DFT results

C12H11Br2NO2 (space group P-1, #2) by r2SCAN+rVV10 -> splitting of the top two valence bands 0.24 eV
C10H16ClNO (space group P21, #4) by r2SCAN+rVV10 -> splitting of the top two valence bands 0.11 eV
SrLaO2Br (space group Cmcm) by DFT-r2SCAN -> splitting of the top two valence bands 0.00 eV
RbZnSbCl6 (space group P312, #149) by r2SCAN+rVV10 -> splitting of the top two valence bands 1.11 eV
In3Al2F9 (space group R-3c, #167) by DFT-r2SCAN -> splitting of the top two valence bands 0.00 eV
Fr2YCuCl6 (space group Fm-3m) by r2SCAN+rVV10 -> splitting of the top two valence bands 0.00 eV
AgZnAlF6 (space group P-31c, #163) by DFT-r2SCAN -> splitting of the top two valence bands 0.00 eV
RbK2AuO2 (space group Pnnm, #58) by DFT-r2SCAN -> splitting of the top two valence bands 0.00 eV
Mg2SiTe4 (space group I-42m, #121) by r2SCAN+rVV10 -> splitting of the top two valence bands 0.39 eV
BaPb(SO4)2 (space group Pmc21, #26) by DFT-r2SCAN -> splitting of the top two valence bands 0.00 eV
Rb2SnCl6 (space group Fm-3m) by r2SCAN+rVV10 -> splitting of the top two valence bands 0.00 eV
CaSnO3 (space group P21/c) by DFT-r2SCAN -> splitting of the top two valence bands 0.00 eV
Tl2YBiS4 (space group P2/m, #10) by r2SCAN+rVV10 -> splitting of the top two valence bands 1.04 eV
K2ZnHfO4 (space group I-4, #82) by DFT-r2SCAN -> splitting of the top two valence bands 0.27 eV
Hg3HfSe2F6 (space group P-3m1, #164) by DFT-r2SCAN -> splitting of the top two valence bands 0.00 eV
CuInTiS3 (space group P21/m, #11) by DFT-r2SCAN -> splitting of the top two valence bands 0.09 eV
Cs2ThO3 (space group C2/m) by DFT-r2SCAN -> splitting of the top two valence bands 0.02 eV
C9H13N3OSSn (space group P21) by r2SCAN+rVV10 -> splitting of the top two valence bands 0.26 eV
strontium amide (Sr(NH2)2) (space group P21/c, #14) by DFT-r2SCAN -> splitting of the top two valence bands 0.00 eV
BaBPO5 (space group P3221) by DFT-r2SCAN -> splitting of the top two valence bands 0.36 eV
Rb3DyCl6 (space group P21/c, #14) by r2SCAN+rVV10 -> splitting of the top two valence bands 0.00 eV
BaCaHfSnO6 (space group F-43m, #216) by DFT-r2SCAN -> splitting of the top two valence bands 0.00 eV
magnesium gallium selenide (MgGa2Se4) (space group P-42m, #111) by r2SCAN+rVV10 -> splitting of the top two valence bands 0.00 eV
CaSn(H2PO2)6 (space group R-3, #148) by r2SCAN+rVV10 -> splitting of the top two valence bands 0.16 eV